We ran transition-state theory on RPBE with PBEsol's prefactor on a single Au adatom on the Rh(110) surface (remark: the same calculation in r2SCAN+rVV10 missed its lab check on barriers) and found that its hopping rate per path in the second easiest direction at 25 °C is 0.22 s⁻¹, its hopping rate per path in the second easiest direction at 100 °C is 90 s⁻¹, its hopping rate per path in the second easiest direction at 250 °C is 87000 s⁻¹ and its hopping rate per path in the second easiest direction at 400 °C is 3.9e+06 s⁻¹. When a single Ti adatom on the Mo(211) surface is calculated with transition-state theory on r2SCAN+rVV10 (remark: this method missed its lab check on barriers; the slab's magnetism may be an artefact), the hopping rate per path in the second easiest direction at 25 °C is 6.2e-23 s⁻¹, the hopping rate per path in the second easiest direction at 100 °C is 6.5e-16 s⁻¹, the hopping rate per path in the second easiest direction at 250 °C is 6.6e-08 s⁻¹ and the hopping rate per path in the second easiest direction at 400 °C is 0.0018 s⁻¹.